DFT results

Within r2SCAN+rVV10, a surface Cu atom (bonded to 9 Cu, and to C and Cr of the adsorbate; level with the adsorbate-free surface's top heavy atom; one of 2 alike) beside reacted Cr(CO)6 (split into C5CrO5 (on Cu) and CO (on Cu)) on bare Cu(111) (coverage 1.14 per nm²) (remark: other products may be lower) is found to have a shortest Cu-Cu bond distance of 2.47 Å, a longest Cu–Cu bond length of 2.66 Å, a Cu–C(ads) bond length of 2.40 Å and a Cu–Cr(ads) bond length of 2.57 Å.